First-principles data

At the r2SCAN+rVV10 level, TiW(100) [Fd3̄m] [bcc (100)] covered by W(100) [Im3̄m], coincidence cell 3 shows a separation work of 7.77 J m⁻², a shortest distance across the interface of 2.72 Å and a work function difference (film minus the substrate) of 0.640 eV.

At the r2SCAN+rVV10 level, Na₂Se(110) [Fm3̄m] covered by Li₂Te(110) [Fm3̄m], coincidence cell 3 shows a separation work of 0.854 J m⁻², a shortest distance across the interface of 2.72 Å and an interface dipole of 1.05 eV.

At the r2SCAN+rVV10 level, ZrGeO₄(112) [I4₁/a] covered by TiSe₂(0001) [P3̄m1] shows a shortest distance across the interface of 2.97 Å and an interface dipole of -0.417 eV.

According to r2SCAN, NbV₂W₇ (P2/m, #10) has a mean atomic volume of 15.6 Å^3/atom.